First-principles data

formula & system & method & remark & Bader charge on the reacting Hf atom in the transition state [e] & Bader charge on the reacting O atom in the transition state [e] & Bader charge on the reacting H atom in the transition state [e] & Bader charge on the reacting S atom in the transition state [e] \\
\hline
amorphous HfO$_2$ surface bearing 6.7 OH groups per nm² & reaction C8H17S* + H* → OctSH at a full inhibitor layer of 1-octanethiol (bound by OctSH + OH* → C8H17S* + H2O; 4.2 per nm²), surface cell area 1.19 nm² & r2SCAN+rVV10 & one patch of a glass that a learned potential made & 2.56 & -1.28 & 0.42 & -0.49 \\